Calculated properties

When the gas-phase protolysis MoCl4 + N2H4 → Mo(NH2NH)Cl3 + HCl is calculated with ωB97M-V//ωB97X-D3(BJ), the Eckart transmission coefficient for the highest-energy transition state at 100 °C is 1, the Eckart transmission coefficient for the highest-energy transition state at 200 °C is 1, the Eckart transmission coefficient for the highest-energy transition state at 300 °C is 1 and the Eckart transmission coefficient for the highest-energy transition state at 400 °C is 1.
When the gas-phase reaction HfCpCl3 + SiH(OSiH3)3 → Hf(Si(OSiH3)3)CpCl2 + HCl (second reactant: a molecular model of a hydride; surface modeled: silica) is calculated with ωB97M-V//ωB97X-D3(BJ) (remark: another of the model's groups binds in the highest saddle, which may lie too low), the Eckart transmission coefficient for the highest-energy transition state at 100 °C is 1.1, the Eckart transmission coefficient for the highest-energy transition state at 200 °C is 1.1, the Eckart transmission coefficient for the highest-energy transition state at 300 °C is 1.1 and the Eckart transmission coefficient for the highest-energy transition state at 400 °C is 1.
When the gas-phase reaction WCl5 + Si(OH)(OSiH3)3 → W(OSi(OSiH3)3)Cl4 + HCl (second reactant: a molecular model of a lone silanol; surface modeled: silica) is calculated with ωB97M-V//ωB97X-D3(BJ), the Eckart transmission coefficient for the highest-energy transition state at 100 °C is 1, the Eckart transmission coefficient for the highest-energy transition state at 200 °C is 1, the Eckart transmission coefficient for the highest-energy transition state at 300 °C is 1 and the Eckart transmission coefficient for the highest-energy transition state at 400 °C is 1.
We ran ωB97M-V//ωB97X-D3(BJ) on the gas-phase reaction CH3C(O)OH + cyclo[CH2SiH2CH2SiH2] → CH3SiH2CH2SiH2OC(CH3)O (second reactant: a molecular model of a carbosilane ring of two Si; surface modeled: a low-k organosilicate) and found that its Eckart transmission coefficient for the highest-energy transition state at 100 °C is 2.9, its Eckart transmission coefficient for the highest-energy transition state at 200 °C is 1.9, its Eckart transmission coefficient for the highest-energy transition state at 300 °C is 1.5 and its Eckart transmission coefficient for the highest-energy transition state at 400 °C is 1.3.
When the gas-phase reaction CH3CH2SH + Si(NH2)4 → NH3 + Si(NH2)3(SCH2CH3) (second reactant: a molecular model of an amino group; surface modeled: silicon nitride) is calculated with ωB97M-V//ωB97X-D3(BJ), the Eckart transmission coefficient for the highest-energy transition state at 100 °C is 1, the Eckart transmission coefficient for the highest-energy transition state at 200 °C is 1, the Eckart transmission coefficient for the highest-energy transition state at 300 °C is 1 and the Eckart transmission coefficient for the highest-energy transition state at 400 °C is 1.
We ran ωB97M-V//ωB97X-D3(BJ) on the vapor-phase conversion of PtCl2(CO)2 into PtH(SiHCl2)Cl2(CO)2 via SiH2Cl2 oxidative addition and found that its Eckart transmission coefficient for the highest-energy transition state at 100 °C is 1, its Eckart transmission coefficient for the highest-energy transition state at 200 °C is 1, its Eckart transmission coefficient for the highest-energy transition state at 300 °C is 1 and its Eckart transmission coefficient for the highest-energy transition state at 400 °C is 1.
We ran ωB97M-V//ωB97X-D3(BJ) on the vapor-phase conversion of MoOCl$_{4}$ and SiH$_{2}$Cl$_{2}$ into MoH(O)Cl$_{3}$ and SiHCl$_{3}$ by exchange of ligands and found that its Eckart transmission coefficient for the highest-energy transition state at 100 °C is 1, its Eckart transmission coefficient for the highest-energy transition state at 200 °C is 1, its Eckart transmission coefficient for the highest-energy transition state at 300 °C is 1 and its Eckart transmission coefficient for the highest-energy transition state at 400 °C is 1.
We ran ωB97M-V//ωB97X-D3(BJ) on the gas-phase reaction Ru(C2H5)Cp(CO)2 + Si(NH2)4 → Ru(NHSi(NH2)3)(C2H5)(CO)2 + CpH (second reactant: a molecular model of an amino group; surface modeled: silicon nitride) (remark: another of the model's groups binds in the highest saddle, which may lie too low) and found that its Eckart transmission coefficient for the highest-energy transition state at 100 °C is 1, its Eckart transmission coefficient for the highest-energy transition state at 200 °C is 1, its Eckart transmission coefficient for the highest-energy transition state at 300 °C is 1 and its Eckart transmission coefficient for the highest-energy transition state at 400 °C is 1.
When the gas-phase abstraction Ir(acac)(cod) + OH → Ir(CH3C(O)CHC(CH2)O)(cod) + H2O (acac: acetylacetonate, cod: 1,5-cyclooctadiene) is calculated with ωB97M-V//ωB97X-D3(BJ), the Eckart transmission coefficient for the highest-energy transition state at 100 °C is 1, the Eckart transmission coefficient for the highest-energy transition state at 200 °C is 1, the Eckart transmission coefficient for the highest-energy transition state at 300 °C is 1 and the Eckart transmission coefficient for the highest-energy transition state at 400 °C is 1.
We ran ωB97M-V//ωB97X-D3(BJ) on the vapor-phase conversion of Ti(CH$_{3}$)Cl$_{3}$ and AlH$_{3}$ into TiHCl$_{3}$ and AlH$_{2}$(CH$_{3}$) by exchange of ligands and found that its Eckart transmission coefficient for the highest-energy transition state at 100 °C is 1, its Eckart transmission coefficient for the highest-energy transition state at 200 °C is 1, its Eckart transmission coefficient for the highest-energy transition state at 300 °C is 1 and its Eckart transmission coefficient for the highest-energy transition state at 400 °C is 1.
We ran ωB97M-V//ωB97X-D3(BJ) on the bimolecular gas-phase addition step H$_{2}$O + VOCl$_{3}$ → V(OH)$_{2}$Cl$_{3}$ and found that its Eckart transmission coefficient for the highest-energy transition state at 100 °C is 4.3, its Eckart transmission coefficient for the highest-energy transition state at 200 °C is 2.3, its Eckart transmission coefficient for the highest-energy transition state at 300 °C is 1.7 and its Eckart transmission coefficient for the highest-energy transition state at 400 °C is 1.5.
We ran ωB97M-V//ωB97X-D3(BJ) on the gas-phase silylation Ru(EtCp)(dmpd) + SiH4 → Ru(EtCp)(SiH3) + Hdmpd (Hdmpd: 2,4-dimethyl-1,3-pentadiene, dmpd: 2,4-dimethylpentadienyl) and found that its Eckart transmission coefficient for the highest-energy transition state at 100 °C is 1, its Eckart transmission coefficient for the highest-energy transition state at 200 °C is 1, its Eckart transmission coefficient for the highest-energy transition state at 300 °C is 1 and its Eckart transmission coefficient for the highest-energy transition state at 400 °C is 1.